First-principles data

## diamond cubic Si (space group Fd-3m), Sn on Si's site next to interstitial C, charge -1, spin 1/2, about Cs symmetry, nucleus: Si with 1 C at 1.79 Å and 3 Si at 2.32 to 2.41 Å, 3.1 Å from the atom with the most spin
r2SCAN on HSE06 geometries results
remark: probably depends on the cell's size; the isotropic part lacks core polarization
isotropic ²⁹Si hyperfine coupling a: -54.0 MHz
axial ²⁹Si hyperfine coupling b (A∥ = a + 2b): -0.62 MHz

## 3C-CSi, V_C–V_C, 3C polytype, charge +1, spin 1/2, about Cs symmetry, nucleus: Si with 4 C at 1.88 to 1.89 Å, 3.05 Å from the atom with the most spin, mean of 2 alike
DFT-HSE06 results
remark: the isotropic part lacks core polarization
isotropic ²⁹Si hyperfine coupling a: -16.8 MHz
axial ²⁹Si hyperfine coupling b (A∥ = a + 2b): -2.39 MHz

## β-N4Si3, point defect O_i, charge -1, spin 1/2, about Cs symmetry, nucleus: Si with 4 N at 1.72 to 1.74 Å, 2.82 Å from the atom with the most spin, mean of 2 alike
DFT-HSE06 results
remark: this charge is never the stable one; the isotropic part lacks core polarization
isotropic ²⁹Si hyperfine coupling a: 2.51 MHz
axial ²⁹Si hyperfine coupling b (A∥ = a + 2b): -0.82 MHz

## quartz (O2Si) (space group #154), P_Si–C_Si, charge 0, spin 1/2, about C1 symmetry, nucleus: Si with 4 O at 1.61 to 1.62 Å, 2.89 Å from the atom with the most spin
DD-PBE0 on HSE06 geometries results
remark: this charge is never the stable one; the isotropic part lacks core polarization
isotropic ²⁹Si hyperfine coupling a: -6.99 MHz
axial ²⁹Si hyperfine coupling b (A∥ = a + 2b): -1.68 MHz